Calculated properties

r2SCAN on HSE06 geometries gives the V_O defect in θ-Al₂O₃ [No. 12] (charge -1, spin 1/2, on the O site with 3 Al at a mean 1.79 Å, about Cs symmetry, nucleus: Al with 5 O at 1.89 to 2.07 Å, with the most spin) a quadrupole coupling eQVzz/h of ²⁷Al of -6.18 MHz and a net spin on the atom (in its Voronoi cell) of 0.281 electrons.